When BeP2O6 (C2) is calculated with HSE06, the theoretical least direct gap is 8.42 eV.
We ran r2SCAN on monoclinic KCuCr₂S₄ (C2, monoclinic) and found that its spin polarisation of a current along its best direction is 0.0 %, its largest altermagnetic splitting is 0.00 eV, its mean altermagnetic splitting is 0.000 eV and its lead of the best altermagnetic order over the best other is -1.2 meV per magnetic atom.
We ran PBEsol on monoclinic Na₁₀Ba₂O₇ (Cm, monoclinic) and found that its volume is 16.4 Å³ per atom.
When Ba2Fe3As4 (Ibam) is calculated with r2SCAN, the largest atomic moment is 3.08 μB, the magnetisation is 0.00 T, the size of the spin polarisation at Fermi level is 0.0 % and the lead of parallel spins over the best other order is -284 meV per magnetic atom.
When TlVI4 (P-1) is calculated with a learned potential, harmonic, on a structure that the potential relaxed and DFT didn't, the lowest optical phonon at Γ (negative if imaginary) by a learned potential is 27 cm⁻¹, the highest phonon at Γ without the LO shift by a learned potential is 232 cm⁻¹, the lowest phonon among the waves that double the cell (negative if imaginary) by a learned potential is 10 cm⁻¹, the most imaginary phonon (negative, or 0 if there is none) by a learned potential is 0 cm⁻¹, the top of the phonon spectrum by a learned potential is 252 cm⁻¹ and the mean phonon frequency by a learned potential is 90 cm⁻¹.
We ran PBE on cubic U₃Co₃Sb₄ (I4̄3d, cubic) and found that its formation energy is -0.40 eV per atom.
We ran r2SCAN on hexagonal CaRu₂Zn₃ (P6/mmm, hexagonal) and found that its density is 7.32 g/cm³, its cohesive energy is 3.31 eV/atom and its states at Fermi level is 0.348 per eV per atom.
When cubic LuOCl (P2₁3, cubic) is calculated with r²SCAN+rVV10, the volume is 16.9 Å³ per atom.
When TaI4Br (C2/c) is calculated with r²SCAN+D4, the net magnetic moment is 0.00 μB per atom.
When orthorhombic Sr₂Fe₃O₆I (Fmm2, orthorhombic) is calculated with r2SCAN, the largest atomic moment is 3.51 μB, the magnetisation is 0.00 T and the lead of parallel spins over the best other order is -445 meV per magnetic atom.
We ran r²SCAN+rVV10 on monoclinic BaSeF (P2₁/c, monoclinic) and found that its net magnetic moment is 0.00 μB per atom.
When rhombohedral MgCN₂ (R3̄m, rhombohedral) is calculated with r²SCANh, the theoretical band gap is 5.07 eV.
We ran HSE06 on monoclinic LiScS₂ (P2/m, monoclinic) and found that its theoretical band gap is 2.23 eV.
We ran r²SCAN+U on rhombohedral Fe₂Cr₂O₉ (R3̄, rhombohedral) and found that its formation energy is -1.55 eV per atom.
We ran r2SCAN on hexagonal ScFe₆Ga₆ (P6/mmm, hexagonal) and found that its density is 7.34 g/cm³, its cohesive energy is 4.03 eV/atom and its states at Fermi level is 0.38 per eV per atom.
We ran r2SCAN on hexagonal HfTa₂B₆ (P6/mmm, hexagonal) and found that its net magnetic moment is 0.00 μB per atom.